| Formula | Case | Theory | Remark | Result |
|---|---|---|---|---|
| a-HfO2/a-Al2O3 stack | Al atom (bonded to 3 O at 1.78 to 1.80 Å and 1 Al at 2.70 Å; 1.5 Å from the defect's centre; 5.6 Å into the amorphous Al2O3 from the interface) at an O vacancy (charge 0; 4.2 Å into the amorphous Al2O3 from the interface) in a stack | r2SCAN ΔSCF on HSE06 geometries | atoms' shifts narrowly missed their lab check; one small model of the interface; the frozen core made Al's shifts 12% off in test molecules | core-level Al 2p binding-energy shift (relative to the mean line inside the amorphous Al2O3 without the defect) -1.15 eV |
| (0001) GaN capped with Al2O3 | Al atom (bonded to 1 H at 1.61 Å and 3 O at 1.71 to 1.80 Å; bonded to the added H; 4.3 Å into the amorphous Al2O3 from the interface at the Ga face (0001) of GaN) at interstitial H (charge -1; 3.3 Å into the amorphous Al2O3 from the interface at the Ga face (0001) of GaN) in a stack | PBEsol ΔSCF on HSE06 geometries | atoms' shifts narrowly missed their lab check; one small model of the interface; the glass has partly ordered; includes a wider rearrangement of the stack; the frozen core made Al's shifts 12% off in test molecules | core-level Al 2p binding-energy shift (relative to the mean line inside the amorphous Al2O3 without the defect) -0.16 eV; initial-state part of the Al 2p shift (relative to the mean line inside the amorphous Al2O3 without the defect) -0.04 eV; final-state (screening) part of the Al 2p shift (relative to the mean line inside the amorphous Al2O3 without the defect) -0.12 eV |